tetragonal AgAu6V [P4/mmm], neutral Va_Au defect (next to 8 Au and 4 V), 32-atom supercell, referenced to the pure elements
functional: PBEsol
formation energy: 1.1 eV

monoclinic NbCaSi2O7 [C2], neutral F_i defect, 33-atom supercell, referenced to the pure elements
functional: SevenNet-l3i5 (machine-learned potential)
formation energy: -3.1 eV

trigonal PtHfTe4 [P-3m1], neutral Vac_Te defect (next to 3 Hf), 24-atom supercell, referenced to the pure elements
functional: MACE-MPA-0 (machine-learned potential)
remark: doubtful: it includes the strain energy of another functional's geometry
formation energy: 2.8 eV

tetragonal AlGa2InP4 [I-4], neutral In_Ga defect (site 1 of 2), 40-atom supercell, referenced to the pure elements
functional: r2SCAN+D3(BJ)
formation energy: 0.5 eV